compound & case & method & remark & shortest interfacial C–Ru bond, adsorbate C to surface Ru [Å] & shortest interfacial H–Ru bond, adsorbate H to surface Ru [Å] & maximum Ru-C bond length within the adsorbate [Å] & largest C-C bond length inside the adsorbate [Å] & intramolecular C–H bond length of the adsorbed species [Å] \\
\hline
Ru(EtCp)(dmpd) adsorbed on Ru(0001) precovered with 5.0 H per nm² & 1.59 nm² cell, dmpd: 2,4-dimethylpentadienyl & rev-vdW-DF2 & the search may have missed a lower arrangement of the layer & 2.33 & 1.94 & 2.29 & 1.53 & 1.15 \\